First-principles data

When a neutral missing cobalt atom (14-fold site) in Co3 Fe2 Pt1 (P4/mmm, #123) (24-atom cell, chemical potentials of the pure elements) is calculated with DFT (r2SCAN), the E_form is 2.23 eV.
We ran OFR2 on a neutral missing yttrium atom in Ag1 S2 Y1 (Pnma, #62) (32-atom cell, chemical potentials of the pure elements) (remark: doubtful: it includes the strain energy of another functional's geometry) and found that its E_form is 7.80 eV.
When a neutral Pt vacancy in Co2PtNi3 (C2/m) (36-atom cell, from the pure elements) is calculated with DFT (r2SCAN) (remark: doubtful: it includes the strain energy of another functional's geometry), the E_form is 1.93 eV.
We ran DFT (LDA) on a neutral missing tellurium atom (site 1 of 4) in Ge8 S1 Se3 Te4 (Pm, #6) (32-atom cell, chemical potentials of the pure elements) (remark: doubtful: it includes the strain energy of another functional's geometry) and found that its E_form is 2.11 eV.